First-principles data

formula & symmetry & system & functional & remark & result \\
\hline
θ-Al$_2$O$_3$ & C2/m & complex of a substitutional gallium impurity at the aluminum site and a vacant oxygen site, charge -1, spin 1/2, on the Al site with 4 O at a mean 1.77 Å and the O site with 3 Al at a mean 1.79 Å, about C1 symmetry, nucleus: O with 3 Al at 1.75 to 1.89 Å, 1.89 Å from the atom with the most spin & HSE06 & - & l = 1 component of the spin population in the atom's PAW sphere 0.029 electrons \\
monoclinic HfO$_2$ & P2$_1$/c & complex of a substitutional magnesium impurity at the hafnium site and a vacant oxygen site, oxygen site having 3 hafnium neighbours, mean distance 2.08 Å, excess of spin-up over spin-down worth 0 μB at charge +2 and 1 μB at charge +1 & HSE06 & one charge is never the lowest (negative U); one vibration describes it poorly; such values missed their lab check & energy of the effective phonon mode at charge +2, 1D configuration coordinate for the +2/+1 transition 75 meV; dimensionless Huang–Rhys coupling constant S for the defect relaxing in charge state +1 from its charge +2 geometry 130; energy of the effective phonon mode at charge +1, 1D configuration coordinate for the +2/+1 transition 29 meV \\
Cl adsorbed on clean Rh(111), coverage 8.0 nm⁻² & - & removal of one surface atom as RhCl3(g), 0.75 nm² supercell & RPBE//r2SCAN+rVV10 & not checked against measurements; an upper bound; r2SCAN+rVV10's magnetism here may be an artefact & E$_{removal}$ (easiest site found, any ligands from the surface) 2.82 eV \\
initially bare 4H-SiC(11-20), after adsorbing 7.5 O per nm² & - & reaction H2O(g) → O(surface) + H2(g), 1.07 nm² cell & HSE06//r2SCAN+rVV10 & r2SCAN+rVV10 missed its lab check on metals; a rebuilt layer, which a real surface needn't reach & average ΔE of reaction over the coverage range from zero to the present coverage -1.65 eV \\
TS1 of aqueous In-As oxidation by H$_2$O$_2$ in the InAs cluster model In(OH)$_2$(H$_2$O)-AsH$_2$ & - & 1 further explicit water, etchant at 1 mol/L, multistep oxidation; at this point: As-O forms and O-O breaks & B3LYP-D4/C-PCM & - & In-As bond distance (bond to the leaving group) 2.613 Å; imaginary frequency magnitude 511 cm^-1 \\
a-InGaZnO$_4$ (6.9 OH/nm²) & - & Ta atom (in C6H19N3OTa; bonded to O and 3 N, and to 2 O of the surface) of the adsorbed product of the step O-Ta(NMe2)4* + H2O → O-Ta(NMe2)3(OH)* + HNMe2 (earlier: Ta(NMe2)5 binds at O-H and loses NMe2 as HNMe2), adsorbate coverage of 0.86 per nm² & PBEsol ΔSCF on r2SCAN+rVV10 geometries & its lab check passed, but had no case like this; one small patch, and a learned potential made the glass; the surface is metastable, as it has a lower form; its calibration, in a metal, may not carry over; the product may have lower forms; less sure for a transition metal in a compound & Ta 4f7/2 BE (vs. E$_{vac}$ of the adsorbate-free surface, one-point calibration to experiment) 29.57 eV \\
the gas-phase abstraction Cu(P(CH3)3)Cp + CH3 → Cu(P(CH2)(CH3)2)Cp + CH4 & - & - & PW6B95-D3(BJ)//ωB97X-D3(BJ) & the same calculation in ωB97M-V missed its lab check on transition metals' reaction enthalpies & molar reaction enthalpy Δ$_r$H at T = 298 K -25.8 kJ/mol \\
amorphous silicon nitride with excess silicon and 13 at.% incorporated H (SiN:H, simulated as Si$_{52}$N$_{56}$H$_{16}$) & - & one H2 molecule, single-cell bottleneck, center-to-nearest-atom distance 1.35 Å in the pristine glass, closest gas–glass approach 1.55 Å between H and H & transition-state theory on r2SCAN+rVV10 & not checked against measurements; the glass is a bond-switching model; what the saddle joins is unconfirmed; a lower path may be missing; the top is approximate, as no saddle converged; uncertain by an order of magnitude or more; a real film may be far more permeable & log10 permeability coefficient (mol m⁻¹ s⁻¹ Pa⁻¹) for that cell at 25 °C, dilute gas -51.9; log10 permeability coefficient (mol m⁻¹ s⁻¹ Pa⁻¹) for that cell at 200 °C, dilute gas -37.8; log10 permeability coefficient (mol m⁻¹ s⁻¹ Pa⁻¹) for that cell at 400 °C, dilute gas -30.6 \\
polar orthorhombic (Pca21) Hf$_{0.5}$Zr$_{0.5}$O$_2$ with La on 12.5% of the cation sites and compensating vacancies on 3.12% of the O sites & - & (111) film, in-plane biaxial strain +2%, a single quasi-random Hf$_{14}$Zr$_{14}$La$_4$O$_{62}$ configuration, best (lowest) unconstrained path found for reversing P in 32 f.u. & HSE06 on r2SCAN+rVV10 geometries & not checked against measurements; the polar phase is strongly distorted; the saddle is unconfirmed & switching barrier E$_b$ 69.2 meV per formula unit \\
solid CaO & Fm-3m & etch reaction CaO(s) + 2 HCl(g) + 2 pyridine(g) → CaCl2(py)2(g) + H2O(g) (py = pyridine) & HSE06-D3(BJ)//r2SCAN+rVV10 & only r2SCAN+rVV10 has a lab check's verdict & overall reaction energy per removed atom -1.37 eV \\
Be atom occupying an Ti site in amorphous Ti$_{47}$N$_{33}$O$_{20}$ & - & sample mean, one value per site & PBEsol on r2SCAN geometries & not checked against measurements; a learned potential made the glass; some hops differ from the host atom's; only 2 sites gave a value; sites were chosen for an easy hop of the host's atom & binding energy of the solute–V_Ti pair at neighbouring sites (positive = bound) 0.06 eV; Q − Q$_{self}$ for the vacancy hop, with Ti as the self-diffusing atom (barrier difference less binding) -0.86 eV \\
a-C:H with 36 at.% H (modeled as C$_{96}$H$_{54}$) & - & reaction C=C + HBr → C(Br)-CH of one molecule with one C=C bond, at one 1.37 Å bond picked for a low product, with the attacked C bonded to 1 H and 2 C, and the double bond's other C to 3 C at angles of 108° and 127° to the bond & r2SCAN+rVV10 & the glass is a bond-switching model; the highest of 2 saddles & zero-point correction to E$_{TS}$, with the free gas and the empty glass as reference 0.09 eV \\
bare MgO(100) & - & N atom (bonded to 2 C and Si, and to Mg of the surface; one of 2 alike) of intact adsorbed SiMe2(NMe2)2, coverage 0.71 per nm² & r2SCAN+rVV10 & - & r(N-C) 1.48 Å; r(N-Si) 1.78 Å; length of the N-Mg bond to the substrate 2.47 Å; height relative to the topmost heavy atom of the surface before adsorption 2.6 Å \\
(101)-oriented alpha-cristobalite SiO$_2$ with 4.9 Q3 Si-OH surface sites per nm² & - & band of the Si-O stretch of O bonded to Ga and Si (mixed with the Ga-O stretch of O bonded to Ga and Si; one mode per cell) at the reacting site after the step Ga-O-H* + HfCl4 → Ga-O-HfCl3* + HCl (earlier: GaMe3 binds at O-H and loses Me as CH4, then H2O replaces the grafted group's Me with OH, releasing CH4 (twice)), 1.6 nm² surface cell & rev-vdW-DF2 & not checked against measurements; the product may have lower forms & absolute IR intensity A per cell (E-field perpendicular to the surface) 230 km/mol \\
gas-phase ligand exchange Mo((CH3)3CN)2(N(CH3)2)2 + AlH3 → MoH((CH3)3CN)2(N(CH3)2) + AlH2(N(CH3)2) & - & - & transition-state theory with Eckart tunneling on PW6B95-D3(BJ)//ωB97X-D3(BJ) (ωB97X-V for some structures) & not checked against measurements; in ωB97M-V at 300 °C it's limited by collisions, so only an upper bound; overstated, as the saddle lies below the reactants; the pair may be trapped as a complex & log₁₀ of the rate coefficient in cm³ molecule⁻¹ s⁻¹ at 100 °C in the high-pressure limit -9.4; log₁₀ of the rate coefficient in cm³ molecule⁻¹ s⁻¹ at 200 °C in the high-pressure limit -9.3; log₁₀ of the rate coefficient in cm³ molecule⁻¹ s⁻¹ at 300 °C in the high-pressure limit -9.3; log₁₀ of the rate coefficient in cm³ molecule⁻¹ s⁻¹ at 400 °C in the high-pressure limit -9.2 \\
GaAs(110), with one OH on each top Ga and one H on each top As & - & reaction O-H* + Ti(NMe2)4 → O-Ti(NMe2)3* + HNMe2 (first ligand exchange), 1.35 nm² cell & RPBE//r2SCAN+rVV10 & not checked against measurements & E$_{ads}$ before reaction (negative = bound) 0.54 eV; reaction energy from separated reactants to separated products -0.30 eV; energy of reaction from isolated reactants to isolated products, at the best site identified -0.29 eV; pre-desorption reaction energy, from separated reactants to adsorbed products 0.62 eV; product desorption energy -0.92 eV \\
NH$_2$NH on NH-precovered Mo(321) (12.6 NH/nm²) & - & supercell area of 1.11 nm² & rev-vdW-DF2 & this method missed its lab check on clean surfaces & formation energy ΔE$_f$ with respect to gaseous NH$_3$ and H$_2$ 0.29 eV; change in adsorbate binding energy from the clean surface (positive = weakened, negative = strengthened) 0.63 eV \\
ZnO & - & complex of a substitutional silver impurity at the zinc site and a substitutional lithium impurity at the zinc site, charge 0, spin 1, about Cs symmetry, nucleus: Li with 4 O at 1.94 to 2.05 Å, part of the defect, 3.36 Å from the atom with the most spin & HSE06 & - & smallest-magnitude principal value of the ⁷Li hyperfine tensor -1.16 MHz; intermediate-magnitude principal value of the ⁷Li hyperfine tensor 1.21 MHz; ⁷Li principal hyperfine coupling constant of largest magnitude -1.99 MHz \\
interstitial hydrogen near the interface between amorphous La$_2$O$_3$ and the underlying amorphous SiO$_2$ & - & 3.1 Å from interface 1 in a-La$_2$O$_3$, coordinated by 1 La and 1 O in the +1 charge state and by 3 La in the -1 charge state & HSE06 & one site in one model; a metastable level; the H stays a proton, with its electrons on the stack's own atoms; this method missed its lab check; includes rebonding & ε$_{vert}$(0→+1) − E$_{VBM}$(a-La$_2$O$_3$) 2.90 eV; structural relaxation energy after vertical charging, q = 0 to q = +1 1.15 eV; mass-weighted distortion ΔQ (+1/0) 4.6 amu^½ Å \\
bare Cu2O(111) & - & surface Cu atom (bonded to O, and to C of the adsorbate; 0.5 Å below the adsorbate-free surface's top heavy atom) beside intact adsorbed hexafluoroacetylacetone (enol), coverage 0.81 per nm² & r2SCAN on r2SCAN+rVV10 geometries & another termination may be more stable; the surface is metastable, as it has a lower form; includes a rearrangement of the slab; at best metastable, as a reacted form is lower & ground-state Bader charge of Cu 0.46 e; final-state Bader charge of Cu, including the core-hole charge 1.01 e \\
Ni(iPr-dad)2 adsorbed on Al-terminated Ni2Al3(10-11) & - & iPr-dad: 1,4-diisopropyl-1,4-diazabutadiene & rev-vdW-DF2 & this method missed its lab check on binding energies & adsorption free energy in the harmonic approximation at 200 °C and 10 Pa -1.02 eV; adsorption free energy in the harmonic approximation at 300 °C and 10 Pa -0.71 eV; adsorption free energy in the harmonic approximation at 400 °C and 10 Pa -0.40 eV \\
intermediate minimum along the reaction coordinate for W–O scission by HF in the water-solvated WO$_3$ model cluster WO$_2$(OH)-OWO$_2$OH & - & no further explicit waters, etchant at 1 mol/L, a path on which the metal first binds the new group; at this point: with the bond whole and a new group other than water on the metal & B3LYP-D4/C-PCM & - & W-O bond distance (bond to the leaving group) 1.942 Å; d(W–F) of the new bond 1.920 Å; angle of the new bond relative to the bond to the leaving group 153 deg \\
h-BN & P6$_3$/mmc & complex of a substitutional beryllium impurity at the boron site and a vacant nitrogen site, at the measured lattice, charge -1, spin 1/2, about C2v symmetry, nucleus: Be with 2 N at 1.58 Å, part of the defect, 2.23 Å from the atom with the most spin & DD-PBE0 on HSE06 geometries & the sign means little, as η is near 1 & e²qQ/h (⁹Be) 1.78 MHz \\
bare monoclinic ZrO2(-111) & - & F atom (bonded to C, and to Zr of the surface; one of 2 alike) of intact adsorbed octafluorocyclobutane, coverage 0.75 per nm² & r2SCAN+rVV10 & - & r(F-C) 1.35 Å; length of the F-Zr bond to the substrate 2.68 Å; height relative to the topmost heavy atom of the surface before adsorption 1.6 Å \\
bixbyite In$_2$O$_3$ & - & substitutional tellurium impurity at the oxygen site, μ$_{tot}$(q = +5) = 1 μB, μ$_{tot}$(q = +4) = 0 μB & DD-r2SCAN & one charge is never the lowest (negative U); it has rearranged away from the named sites; an unsure charge correction; such values missed their lab check & vertical emission energy for radiative capture of an electron by the defect in charge state +5 1.53 eV; Franck-Condon photoionization energy for electron release from charge +4 3.44 eV \\
V-decorated Mo(110)–bcc Ta(110) coincidence interface & - & areal solute density 1/0.63 nm⁻², commensurate 9:8 surface cells, θ = 19.5°, ε(Ta) = 1.1%, 1.1% & r²SCAN & not checked against measurements; an idealized interface, with no sites tried inside the Ta; an atom of the conductor has entered the other material & free-surface segregation energy of a solute from a substitutional site in bulk Mo to the Mo fracture surface (negative if bound) 0.00 eV \\
TaN & P$\bar{6}$m2 & (10$\bar{1}$0) cleavage with Mn replacing Ta atoms at the fracture plane, WC-type structure, 2.95 Mn per nm² or 1 per 4 primitive surface cells, neutral cell, cleaved between planes 1.70 Å apart, N-terminated on one side and Ta-terminated on the other & r²SCAN & r2SCAN probably overstates the clean faces' magnetism & largest magnetic moment on any atom after rigid separation by 0.25 Å 3.45 μ_B; largest magnetic moment on any atom after rigid separation by 0.45 Å 3.50 μ_B; largest magnetic moment on any atom after rigid separation by 0.53 Å 3.52 μ_B; largest magnetic moment on any atom after rigid separation by 0.65 Å 3.54 μ_B; largest magnetic moment on any atom after rigid separation by 0.9 Å 3.59 μ_B; largest magnetic moment on any atom after rigid separation by 1.4 Å 3.71 μ_B \\
otherwise clean (110)-oriented GaSb surface & - & reaction SH* → S* + H* (decomposition of an adsorbed fragment; the group's H moves to a surface Sb atom that is three or more bonds from its site, and its S atom bonds to a surface Sb atom that is bonded to its site) at two bonded surface atoms (Ga-SH and Sb-H), 1.58 nm² supercell & r2SCAN+rVV10 & - & q$_B$(reacting Ga, TS) 0.65 e; q$_B$(reacting S, TS) -0.87 e; q$_B$(reacting H, TS) -0.22 e \\
2×1-reconstructed (100) face of silicon with one hydrogen atom chemisorbed on every dimer atom & - & gain peak (mostly the antisymmetric deformation of CH3 bonded to Si) in the infrared difference spectrum (after less before, reacting groups only, field normal to the surface, 20 cm-1 line width) of the step Si-H* + SiMe3(NMe2) → Si-SiMe3* + HNMe2, 1.2 nm² surface cell & r2SCAN+rVV10 & not checked against measurements; the product may have lower forms & ΔI$_{IR}$ gained per cell (equal-height single line) 7.1 km/mol \\
a shorted capacitor of polar (Pca21) Hf0.5Zr0.5O2 (001) between Ag(111) electrodes & - & 8 cation planes thick, ordered alloy, fcc Ag strained to fit the film, abrupt single-domain model, polarization counted from cubic fluorite, polarized from bottom to top, with one O moved from the film's outermost layer into the electrode at the top interface, one per 79 Å², neutral cell, planes counted from the interface that the polarization points away from & r2SCAN+rVV10 & not checked against measurements & band shift ΔE in cation layer 7 (defective minus pristine, Fermi levels aligned) -0.19 eV; band shift ΔE in cation layer 8 (defective minus pristine, Fermi levels aligned) -0.14 eV \\
Pt adatom on freestanding monolayer 1T-ZrSe$_2$ & - & - & HSE06 & - & most stable charge state for E$_F$ at midgap 0.00 e; only stable charge state 0.00 e \\
wurtzite GaN & P63mc & Ir on Ga's site, charge +2, atom: Ir with 4 N at 1.93 to 1.98 Å, part of the defect & r²SCAN & - & ground-state Bader charge of Ir 1.22 e \\